Calculated properties

B substituting for Si at the Σ5 (210)[001] symmetric tilt grain boundary in diamond-cubic Si, charge 0, one solute atom per 0.99 nm² by HSE06 hybrid DFT (remark: not checked against measurements; a carrier is delocalized, so it depends on the cell's size) → E_seg,min (from a bulk Si substitutional site, negative if bound) -0.16 eV